DFT results

| Compound | System | Theory | Remark | Result |
|---|---|---|---|---|
| glassy GeS2 | one triplet O2 molecule | PBE0-D3(BJ) on r2SCAN+rVV10 geometries | not checked against measurements; a learned potential made the glass; the search can miss sites where the gas takes an electron or reacts; in some cells one of the path's saddles is unconfirmed, so the barrier may be too low, or the top is approximate, as no saddle converged | overall permeation barrier along the optimal minimum-energy path (MEP) through the glass, referenced to the isolated gas species (5-cell median) 0.31 eV; activation energy for diffusion, from the most stable site to the top of the easiest path through the glass (median of 5 cells) 0.53 eV |
| glassy LaAlO3 | one N2 molecule | r2SCAN on r2SCAN+rVV10 geometries | not checked against measurements; a learned potential made the glass; in some cells a lower path may be missing, or the gas only turns or shifts at the saddle, or one of the path's saddles is unconfirmed, so the barrier may be too low, or what the saddle joins is unconfirmed, or the barrier is only a lower bound for its path, or the top is approximate, as no saddle converged | overall permeation barrier along the optimal minimum-energy path (MEP) through the glass, referenced to the isolated gas species (5-cell median) 3.23 eV |
| amorphous ZrSiO4 | one N2 molecule, at one cell's bottleneck, centred 1.91 Å from the nearest atom of the undisturbed glass, closest contact N to O 2.21 Å | r2SCAN on r2SCAN+rVV10 geometries | not checked against measurements; a learned potential made the glass; bonds of the glass change; what the saddle joins is unconfirmed; the barrier is only a lower bound for its path | bottleneck energy of the easiest permeation path through the glass, relative to the permeant in vacuum 2.49 eV; migration barrier from the lowest-energy site to the highest saddle point on the most favorable path through the glass 1.99 eV |
| amorphous CaMgSi2O6 | one He atom, at one cell's bottleneck, centred 1.92 Å from the nearest atom of the undisturbed glass, closest contact He to Ca 2.14 Å | PBE0-D3(BJ) on r2SCAN+rVV10 geometries | not checked against measurements; a learned potential made the glass; bonds of the glass change; what the saddle joins is unconfirmed; the barrier is only a lower bound for its path | bottleneck energy of the easiest permeation path through the glass, relative to the permeant in vacuum 0.88 eV; migration barrier from the lowest-energy site to the highest saddle point on the most favorable path through the glass 0.82 eV |
| BSG (Si30B8O72, B:Si = 4:15) | one NH3 molecule, at one cell's bottleneck, in a ring of 7 Si and 7 O atoms, centred 1.27 Å from the nearest atom of the undisturbed glass, closest contact H to O 1.86 Å | r2SCAN on r2SCAN+rVV10 geometries | not checked against measurements; the glass is a bond-switching model; a lower path may be missing | bottleneck energy of the easiest permeation path through the glass, relative to the permeant in vacuum 0.91 eV; migration barrier from the lowest-energy site to the highest saddle point on the most favorable path through the glass 1.74 eV |
| glassy GeSe2 | one Xe atom | rev-vdW-DF2 on r2SCAN+rVV10 geometries | not checked against measurements; a learned potential made the glass; in some cells what the saddle joins is unconfirmed, or counted from a lower form of the glass, or the top is approximate, as no saddle converged | overall permeation barrier along the optimal minimum-energy path (MEP) through the glass, referenced to the isolated gas species (5-cell median) 1.21 eV; activation energy for diffusion, from the most stable site to the top of the easiest path through the glass (median of 5 cells) 1.30 eV |